Calculated properties

CuMgP (space group P6₃mc), (101̄0) surface plane, 3.4 Å thick layer by HSE06 -> computed band gap 0.00 eV
Al₄IrNi₂Pt (space group Cm), Pd_Ni (next to 8 Al, 4 Ir, 1 Ni and 1 Pt), site fraction 1/8 by PBEsol -> substitution energy -0.40 eV
Cd₅HgSe₆ (space group Cm), I_Se (site 4 of 6), site fraction 1/18 by MS0 (remark: doubtful: it includes the strain energy of another functional's geometry) -> substitution energy 0.88 eV
CNi₆Zn₂ (space group P4/mmm) by PBEsol -> density of states within about 0.4 eV of the Fermi level 0.619 states/eV per atom